Within PBEsol ΔSCF on r2SCAN+rVV10 geometries, an N atom (in C16H40N4Ta, which has no bond to the surface; bonded to C and Ta) of reacted Ta(NtBu)(NEt2)3 (turned into C16H40N4Ta (with H from the slab, with no bond to the surface)) on Ru(0001) with 1 ML of H in fcc sites (at a coverage of 0.63/nm²) (remark: not checked against measurements; other products may be lower; the hole is probably overscreened in this small cell; a charge-transfer final state, so the main line may lie higher) is found to have a core-level N 1s binding-energy shift (relative to N bonded to C and Ta in gaseous Ta(NtBu)(NEt2)3, after adding the adsorbate-free surface's work function) of 1.32 eV.
Within HSE06 hybrid DFT, the $\mathrm{Se_{Si}}$–$\mathrm{Sn_{Si}}$ pair in Si-I (lowest formation energy configuration for each q) is found to have a relaxation volume at charge +2, Fermi level at the top of the valence band of 16.8 Å^3, a ΔV$_{rel}$ (q = +2, E$_{F}$ = E$_{C}$) of 11.1 Å^3, a biaxial strain coefficient of the formation energy ((001) plane, tensile strain positive) in charge state +2, Fermi energy at the valence-band maximum of -129 meV/%, a lowest slope of formation energy vs. tensile strain among defect orientations, uniaxial stress along [110], charge +2, Fermi level at the valence band maximum of -64 meV/% and a strain coefficient of the formation energy (tension positive) for uniaxial loading along [110] with free lateral relaxation, most positive over orientations, charge +2, Fermi level at E$_{V}$ of -57 meV/%.
Within RPBE on r2SCAN geometries, dissolved Rh in orthorhombic MoN (Pnma) (chemical potentials bounded by the elemental phases or spontaneous vacancy formation, competing compounds not considered) (remark: the same calculation in r2SCAN missed its lab check; the perfect host can distort, which makes this less sure; this route is in doubt) is found to have an equilibrium activation energy Q for diffusion via Mo vacancies in the Mo-rich limit, measured from its lowest-energy site of 2.80 eV and an equilibrium activation energy for diffusion by the Mo vacancy mechanism, relative to its most stable site (N-rich limit) of 2.36 eV.
An ordered monolayer of C6H6O (R-OH → RO* + ½ H2, R = phenyl) on adsorbate-free NiAl(110) (molecular coverage 3.46 nm⁻², 2 per periodic cell) was studied in BEEF-vdW on rev-vdW-DF2 geometries (remark: not checked against measurements), where its grafting energy per molecule from the vapour onto the ungrafted surface (favourable when negative) equals -0.92 eV and its work function of the bare surface equals 4.89 eV.
Within harmonic transition-state theory on rev-vdW-DF2, the reaction Rh(acac)(cod)* → Rh(acac)* + cod* on Rh(100) (acac: acetylacetonate, cod: 1,5-cyclooctadiene) (remark: this method missed its lab check on barriers; only an estimate, as no saddle converged) is found to have a log10(k$_{1}$/s⁻¹), forward step, T = 200 °C of -5.4, a log10(k$_{1}$/s⁻¹), forward step, T = 300 °C of -1.9, a log10(k$_{1}$/s⁻¹), forward step, T = 400 °C of 0.5, a base-10 logarithm of the per-site reverse rate constant in s⁻¹ at 300 °C and unit coverages of -3.1 and a log₁₀ of the surface reaction probability per collision from the gas phase at 300 °C of 0.0.
Within PBEsol on HSE06 geometries, the $\mathrm{Zn_{Al}}$–$\mathrm{Zn_{Al}}$ pair in α-Al$_{2}$O$_{3}$ (charge 0, spin 1, about Ci symmetry, nucleus: Zn with 6 O at 1.91 to 2.16 Å, part of the defect, 1.98 Å from the atom with the most spin, mean of 2 alike) (remark: HSE06, which gave the structure, may spread the hole too far; the sign means little, as η is near 1) is found to have a zinc-67 nuclear quadrupole coupling constant (NQCC) of -8.19 MHz.
Within HSE06 hybrid DFT, Mg on C's site next to S on C's site in C (Fd-3m) (charge +1, spin 1/2, about C3v symmetry, nucleus: C with 4 C at 1.50 to 1.60 Å and 1 Mg at 1.95 Å, 1.59 Å from the atom with the most spin, mean of 3 alike) is found to have an isotropic HFCC for ¹³C of -2.29 MHz, an anisotropic ¹³C HFC A$_{aniso}$ (A∥ = A$_{iso}$ + 2A_aniso) of 2.94 MHz, an atomic spin population (Voronoi partitioning) of 0.018 electrons and a PAW-sphere p spin population of the atom of 0.010 electrons.
Within CCSD(T)//ωB97X-D3(BJ), the gas-phase DEA reaction NbF$_{5}$(AsH$_{3}$) + e⁻ → NbF$_{4}$(AsH$_{3}$) + F⁻ (remark: not checked against measurements) is found to have a thermochemical threshold E$_{th}$(0 K) of 2.03 eV.
The $\mathrm{Sc_{Hf}}$–$\mathrm{Si_{Hf}}$ pair in ferroelectric orthorhombic HfO$_{2}$ (charge 0, spin 1/2, about C1 symmetry, nucleus: Hf with 7 O at 2.05 to 2.37 Å, 3.57 Å from the atom with the most spin) was studied in r2SCAN on HSE06 geometries (remark: a lower, rearranged state exists; the electron may be partly the host's own), where its atomic spin population (Voronoi partitioning) equals -0.001 electrons.
Within r2SCAN+rVV10, the ligand transfer F* + SiHCl3 → Cl* + SiHFCl2, which hands Cl to a top La atom (originally bonded to 9 F) on LaF$_{3}$(0001) slab (in-plane supercell area: 1.33 nm2) (remark: this method missed its lab check on barriers; a higher saddle may lie on the way; a more strongly bound state lies off this path; other bonds change too) is found to have an E$_{a}$,overall (largest rise from any state to a later one, incl. desorption) of 0.52 eV.
An O atom (bonded to 1 In and 3 Zn; to 1 In and 2 Zn without the defect; 2.74 Å from the defect) at an O vacancy (charge 0; the missing O was bonded to 4 Zn; nearest metals Zn at 1.6 Å, Zn at 1.8 Å, Zn at 1.9 Å, Zn at 2.1 Å and Zn at 3.5 Å) in amorphous indium-zinc oxide (1:3 In:Zn) was studied in r2SCAN meta-GGA (remark: such values missed their lab check; a learned potential made the glass), where its NQCC C_Q for ¹⁷O equals 5.20 MHz and its quadrupolar asymmetry parameter η$_{Q}$ equals 0.69.
Within HSE06 ΔSCF on r2SCAN+rVV10 geometries, a C atom (in C2H6In; bonded to 3 H and In; C-In 2.13 Å) of reacted InMe3 (split into C2H6In (on F and O) and CH3 (on Zn)) on fluorinated ZnO(10$\bar{1}$0) (wurtzite) with F at 11.9 per nm² (at a coverage of 0.75/nm²) (remark: its lab check passed, but had no case like this; the surface is metastable, as it has a lower form; other products may be lower) is found to have a C 1s binding energy (referenced to the vacuum level of the adsorbate-free surface, calibrated to one measured line) of 290.05 eV.
the reaction Ru(CO)4* → Ru(CO)3* + CO* on Ru/Si-terminated CsCl-type RuSi(110) precovered with 14.4 Si per nm² (0.97 nm² cell) was studied in rev-vdW-DF2 (remark: this method missed its lab check on clean surfaces' barriers), where its transition-state energy referenced to the vapor-phase reactant equals -1.79 eV.
Within ωB97M-V/SMD//B3LYP-D4, the intermediate in the aqueous oxidation of the Si-Si bond of Si(OH)-Si at a corner of a ten-atom cage cut from silicon and capped with H, as on a (111) face (a cluster model of silicon) by H2SO5 (3 further explicit waters, etchant at 1 mol/L, its parts already together, multistep oxidation; at this point: adduct) is found to have a Si–Si(leaving group) Wiberg bond index of 0.91, an intrinsic atomic orbital (IAO) charge on the Si center of 0.65 e and an intrinsic atomic orbital (IAO) charge of the departing silicon of 0.20 e.
Within HSE06 on r2SCAN geometries, a Ga atom (bonded to 5 O; 3.60 Å from the defect) at an O vacancy holding one H (charge +1; as H on metal; the missing O was bonded to 3 In and 1 Ga; nearest metals In at 2.2 Å, In at 2.2 Å, In at 2.2 Å, Ga at 2.3 Å and Ga at 4.0 Å) in amorphous indium-gallium oxide (2:1 In:Ga) (remark: such values missed their lab check; a learned potential made the glass) is found to have a C_Q(⁷¹Ga) of 18.0 MHz.
Within a mean-field microkinetic model on RPBE//rev-vdW-DF2 (worse than guessing on published processes), thermal ALD of Pt on Pt(111) from Pt(CH2CHCH2)2, then (CH3)3CNH2 (doses: 10 Pa for 2 s then 100 Pa for 10 s, with 5 s purges) (remark: this model missed its lab check; the precursor already loosens a ligand as it lands; the model has no sink for the precursor's carbon, so any that stays limits growth; unlimited, CVD-like growth from an endless supply of gas, with solid C favoured) is found to have a net growth per cycle (GPC) of Pt at 200 °C of 0.28 atoms/nm², a net growth per cycle (GPC) of Pt at 300 °C of 5.4 atoms/nm² and a net growth per cycle (GPC) of Pt at 400 °C of 5.3 atoms/nm².
cyclo-CH$_{2}$CH$_{2}$CH$_{2}$CH$_{2}$CH$_{2}$ adsorbed on Ir(100) was studied in optB88-vdW//rev-vdW-DF2 (remark: the same calculation in rev-vdW-DF2 missed its lab check on binding energies), where its harmonic ΔG$_{ads}$ at 200 °C, 10 Pa equals 0.38 eV, its harmonic ΔG$_{ads}$ at 300 °C, 10 Pa equals 0.62 eV and its harmonic ΔG$_{ads}$ at 400 °C, 10 Pa equals 0.87 eV.
The reaction C2H5* + H* → C2H6(g) (recombinative desorption) at a threefold atom at the trench's edge and the dimer atom that it bears (Ga-C2H5 and As-H) on otherwise clean GaAs(001)-β2(2×4) (2.55 nm² cell) was studied in transition-state theory on RPBE//r2SCAN+rVV10 (remark: r2SCAN+rVV10 missed its lab check on barriers; a higher saddle may lie on the way; the surface rearranged as it relaxed), where its log10(k/s⁻¹) at 400 °C equals 1.5, its log10(k/s⁻¹) at 550 °C equals 3.6 and its log10(k/s⁻¹) at 700 °C equals 5.1.
Within HSE06 hybrid DFT, Os on Ga's site in wurtzite GaN (P63mc) (charge +2, spin 1/2, about Cs symmetry, nucleus: N with 1 Os at 1.88 Å and 3 Ga at 2.02 to 2.06 Å, 1.88 Å from the atom with the most spin, mean of 2 alike) is found to have an isotropic ¹⁴N hfcc of 0.05 MHz, a ¹⁴N anisotropic hyperfine constant b (A∥ = a + 2b) of 4.23 MHz, an e²Qq/h (¹⁴N) of 0.85 MHz, an electric field gradient asymmetry parameter of 0.76, an atomic spin population (Voronoi partitioning) of 0.070 electrons and a l = 0 projected spin population in the atom's PAW sphere of 0.001 electrons.
Within ωB97M(2) with measured sublimation enthalpies and rev-vdW-DF2's formation energy of the solid, the reaction Co(iPr-amd)2(g) + 3 SiH2I2(g) → CoSi2(s) + 2 HiPr-amd(g) + SiI2(g) + 4 HI(g) (HiPr-amd: N,N'-diisopropylacetamidine, iPr-amd: N,N'-diisopropylacetamidinate) (remark: the same calculation in ωB97M-V missed its lab check) is found to have a reaction enthalpy at 298 K of 1.34 eV.
migration of the B atom deeper into tetragonal WSi$_{2}$ at its Si-terminated (112) surface (B coverage 1.2 atoms/nm², from the most stable surface site to the most stable subsurface site up to 2.15 Å deep) was studied in rev-vdW-DF2 (remark: not checked against measurements; metastable, as a structure with a displaced host atom lies lower; not the effective barrier, as the route passes a lower minimum that would trap the atom), where its E$_{TS}$ − E$_{IS}$ without zero-point energy equals 0.21 eV.
Within ωB97M-V//r2SCAN+rVV10, the reaction O-GaEt2* + H2O2 → O-GaEt(OEt)* + H2O (oxidant's insertion; following O-H* + GaEt3 → O-GaEt2* + C2H6; the grafted Ga is bonded to one O and one OH of the surface) on hydroxylated β-Ga2O3(010), with 5.8 terminal OH and 5.8 bridging OH per nm² (1.37 nm² cell) (remark: not checked against measurements) is found to have an E$_{ads}$ of the unreacted molecule (negative = bound) of -1.12 eV, a reaction energy from separated reactants to separated products of -4.36 eV, an E(separated products, best site found) − E(separated reactants) of -4.50 eV, a reaction energy from separated reactants to adsorbed products, before desorption of -4.95 eV and an energy of desorption of the gaseous product of 0.59 eV.
the reaction Ta((CH3)3CN)(N(CH3)2)2(NH2)* → Ta((CH3)3CN)(HN(CH3)2)(N(CH3)2)(NH)* on N-terminated ε-TaN(10-11) was studied in harmonic transition-state theory on r2SCAN+rVV10//rev-vdW-DF2 (remark: the same calculation in rev-vdW-DF2 missed its lab check on barriers; the barrier may be far too high, as the path may not begin at the reactant's lowest pose), where its log10(k$_{1}$/s⁻¹), forward step, T = 200 °C equals 0.9, its log10(k$_{1}$/s⁻¹), forward step, T = 300 °C equals 3.0 and its log10(k$_{1}$/s⁻¹), forward step, T = 400 °C equals 4.5.
The $\mathrm{B_{Mg}}$–$\mathrm{v_{O}}$ pair in periclase (MgO) (charge 0, spin 1/2, about Cs symmetry, nucleus: O with 5 Mg at 1.98 to 2.06 Å, 2.75 Å from the atom with the most spin) was studied in HSE06 hybrid DFT, where its PAW-sphere p spin population of the atom equals 0.010 electrons.
the aqueous cleavage of the Si-As bond of SiH2(OH)-AsH2 (a cluster model of arsenic-doped silicon) by water (helped by H3PO4) (extra explicit H2O: 3, etchant: 1 mol/L, pathway: direct, no adduct) was studied in PBE0-D3(BJ)/SMD//B3LYP-D4 (remark: this method missed its lab check; the change with temperature is unreliable), where its log10 of the reaction rate per bond in 1/s from the Eyring equation at 80 °C with 1 M etchant equals 1.3 and its log10 of the reaction rate per bond in 1/s from the Eyring equation at 160 °C with 1 M etchant equals 1.7.
Within r2SCAN-D4/SMD//B3LYP-D4, the aqueous oxidation of the Ge-Ge bond of Ge(OH)3-GeH3 (a cluster model of germanium) by H2O2 with F⁻ (3 further explicit waters, etchant at 1 mol/L, its parts already together, multistep oxidation) (remark: this method missed its lab check; ωB97M-V's barriers for Ge and SiGe are far above those from measured etch rates) is found to have a maximum Gibbs energy rise from the reactants or any minimum to a later transition state at 25 °C of 60.8 kJ/mol and a base-10 logarithm of the per-bond Eyring rate in s⁻¹ at 25 °C and a pre-associated etchant concentration of 1 mol L⁻¹ of 2.1.
Within ωB97M-V//r2SCAN+rVV10, a neutral N atom on As's site in clean GaAs(001)-c(4×4)β (1.28 nm² cell) (remark: r2SCAN+rVV10 missed its lab check) is found to have a segregation energy E(L1) − E(L8) of 0.99 eV, a segregation energy from the eighth atomic layer to the second atomic layer (a threefold site next to one anion) (negative if favourable) of -0.13 eV, an E$_{seg}$, L8 → L4 (negative if favorable) of -0.74 eV and a layer-8-to-layer-6 segregation energy, negative if favored of 0.03 eV.
the MoSi$_{2}$(110) surface step SiClI$_{2}$(a) → SiI$_{2}$(a) + Cl(a) (tetragonal phase, Mo/Si-terminated) was studied in harmonic transition-state theory on r2SCAN+rVV10//rev-vdW-DF2 (remark: the same calculation in rev-vdW-DF2 missed its lab check on barriers), where its log10(k$_{1}$/s⁻¹), forward step, T = 200 °C equals 6.4, its log10(k$_{1}$/s⁻¹), forward step, T = 300 °C equals 7.4, its log10(k$_{1}$/s⁻¹), forward step, T = 400 °C equals 8.2 and its base-10 logarithm of the per-site reverse rate constant in s⁻¹ at 300 °C and unit coverages equals 8.0.
the NbOI$_{2}$-type NbOCl$_{2}$ monolayer (-2% in-plane biaxial strain, relaxed starting from a polar phase) was studied in r2SCAN+rVV10 (remark: this method missed its lab check; it has no polar well), where its polar displacement of the metal sublattice along the M–O chain axis equals 0.001 angstrom.
an O vacancy with added H and NH2 near the interface of SiO2 on Si(001) (model 2) (z = 0.8 Å into Si, with z = 0 at interface 1) was studied in HSE06 hybrid DFT (remark: one site in one model; a lower structure may be missing; not checked against measurements), where its binding energy (positive if bound) relative to a free H atom and a free NH2 radical (charge 0 before and after) equals 4.45 eV, its binding energy (positive if bound) relative to a free H atom and a free NH2 radical (Fermi level at the VBM of Si) equals 4.90 eV, its binding energy (positive if bound) relative to a free H atom and a free NH2 radical (Fermi level at mid-gap of Si) equals 4.45 eV and its binding energy (positive if bound) relative to a free H atom and a free NH2 radical (Fermi level at the CBM of Si) equals 4.45 eV.
An ordered monolayer of the phosphonic acid C18H39O3P (R-PO(OH)2 → RPO3H* + ½ H2, R = octadecyl) on clean Ti(0001) single-crystal surface (molecular coverage 3.85 nm⁻², 2 per periodic cell) was studied in rev-vdW-DF2 (remark: this kind of calculation missed its lab check; r2SCAN+rVV10's magnetism here may be an artefact; such changes were mostly too negative; a packing that reacted further is lower, so the layer may not last; without spin, though the layer may be magnetic), where its overlayer-induced change in work function ΔW equals -2.23 eV.
Within RPBE//rev-vdW-DF2, AlH2(dmap) adsorbed on Al/Cu-terminated θ-CuAl2(101) (dmap: 1-dimethylamino-2-propoxide) (remark: the same calculation in rev-vdW-DF2 missed its lab check on binding energies; a bond is so stretched that an adsorbate may be little more than its pieces) is found to have a harmonic ΔG$_{ads}$ at 200 °C, 10 Pa of 0.78 eV, a harmonic ΔG$_{ads}$ at 300 °C, 10 Pa of 1.07 eV and a harmonic ΔG$_{ads}$ at 400 °C, 10 Pa of 1.35 eV.